Computed values

Compound; System; Theory; Remark; Potential energy of interaction with the atoms 1.5 Å apart [eV]; Potential energy of interaction with the atoms 1.6 Å apart [eV]; Potential energy of interaction with the atoms 1.8 Å apart [eV]; Potential energy of interaction with the atoms 2 Å apart [eV]; Potential energy of interaction with the atoms 2.2 Å apart [eV]; Potential energy of interaction with the atoms 2.4 Å apart [eV]
isolated neutral S–Kr atom pair; lowest electronic state found, relative to the separate atoms; scalar-relativistic CCSD(T); not checked against measurements; 14.16; 9.204; 4.008; 1.981; 1.282; 1.116